DFT results

When the Ag_{Zn} defect (site 3 of 3) in SnZn5Ti2 (Pbam) (site fraction 1/20) is calculated with GAM, the density of states within about 0.4 eV of the Fermi energy is 0.473 states/eV per atom. When the Ga_{Co} defect (next to 9 Co and 3 Pd) in Pd2Co4Fe2Mn (P3m1) (25% Ga doping) is calculated with HSE06, the density of states within about 0.4 eV of the Fermi energy is 0.328 states/eV per atom, the degree of spin polarisation around EF is -30.66 %, the total spin magnetic moment of the cell is 16.18 μ_B and the highest spin moment of any atom is 3.698 μ_B. We ran HSE06 on Ag substituting for Rh in HfZrMoRh (F-43m) (1 in 8) and found that its density of states within about 0.4 eV of the Fermi energy is 0.493 states/eV per atom. We ran HSE06 on the Si_{Ge} defect in Ni9ScGe2 (P4/mmm) (site fraction 1/8) and found that its density of states within about 0.4 eV of the Fermi energy is 0.471 states/eV per atom. When Zr substituting for Hf (next to 1 C and 5 N) in Hf2Ti3CN4 (I4mm) (25% Zr) is calculated with rSCAN, the density of states within about 0.4 eV of the Fermi energy is 0.359 states/eV per atom. We ran HSE06 on Rh5Ir4 (I4/mmm) and found that its density of states within about 0.4 eV of the Fermi energy is 0.841 states/eV per atom. We ran r2SCAN+rVV10 on the Co_{Al}⁰ defect (next to 4 Co and 4 Ta) in Al4Co2TaTi (P4mm) (32-site supercell) and found that its density of states within about 0.4 eV of the Fermi energy is 0.637 states/eV per atom, its degree of spin polarisation around EF is 8.31 %, its total spin magnetic moment of the cell is 4.267 μ_B and its highest spin moment of any atom is 1.671 μ_B. When the V_{Cu}⁰ defect in CuAu4Pd3 (C2/m) (32-site supercell) is calculated with HSE06 (remark: doubtful: the average over energy may be far from the value at the Fermi level itself, and can even change the other way), the density of states within about 0.4 eV of the Fermi energy is 0.276 states/eV per atom. We ran r2SCAN on Pd5Hf3 (P4/mmm) and found that its density of states within about 0.4 eV of the Fermi energy is 0.498 states/eV per atom. When an atomically thin sheet of PdPtTe3S is calculated with r2SCAN, the density of states within about 0.4 eV of the Fermi energy is 0.452 states/eV per atom. When the V_{Rh}⁰ defect (12-fold site) in Sn3Rh9Y3Si2 (P-62m) (34-site supercell) is calculated with HSE06, the density of states within about 0.4 eV of the Fermi energy is 0.230 states/eV per atom. We ran GAM on In substituting for W in WB (C2/c) (1 in 14) and found that its density of states within about 0.4 eV of the Fermi energy is 0.376 states/eV per atom.